Co2Al3 intermetallic (I4/mmm), neutral vacant Al site (Va_Al) (next to 9 Al and 5 Co), periodic cell with 25 atoms; PBEsol; electronic density of states near the Fermi level (within about 0.4 eV) 0.487 states/eV per atom; spin polarization near the Fermi level 12.78 %; net magnetic moment of the simulation cell (spin only) 3.308 μB; highest spin moment of any atom 0.462 μB
K4ZnSb2 (R-3m), (11-20) surface, 11.9 Å film; r2SCAN+rVV10; conduction band minimum below the vacuum level 2.1 eV
Mg2ZnTe3 (Cc), (010) surface, 13.4 Å film; PET-MAD-S 1.6 (machine-learned potential); surface formation energy 0.4 J/m2
barium strontium silicide (BaSrSi) (Pnma), (100)-oriented surface, film thickness 12.6 Å; LDA; ionization potential 0.8 eV
Ti5SbP2 (I4/mcm); r²SCAN; lattice parameter a 6.546 angstrom; c-axis length 11.81 angstrom
Ti3MoC4 (R-3m), (11-20) surface, 4.6 Å film; PBEsol; surface formation energy 3.7 J/m2
Ba2Zn2Al intermetallic (C2/m), (010)-oriented surface, film thickness 9.9 Å; r²SCAN; electronic density of states near the Fermi level (within about 0.2 eV) 0.604 states/eV per atom
ordered WSe0.25S1.75 (Cm); rev-vdW-DF2; atomic volume 18 Å³ per atom
V7Cr (I4/mmm), (100) surface, 10.4 Å film; HSE06; electronic density of states near the Fermi level (within about 0.2 eV) 1.036 states/eV per atom
palladium tin selenide (PdSnSe4) (P2/m), atomically thin sheet, layer count 3; HSE06+D3(BJ); computed band gap 0.6 eV
RhPt2 intermetallic (I41/amd), (001)-oriented surface, film thickness 17.4 Å; HSE06; vacuum work function 5.5 eV
Nb5Al3 intermetallic, thin (101)-oriented layer, around 11 angstroms thick, outermost niobium swapped out for tantalum; PBEsol; nearest-neighbor distance averaged over all atoms 2.668 angstrom; thickness between the outermost atoms 9.528 angstrom; separation between a replacement atom and the closest atom in the rest of the thin film 2.670 angstrom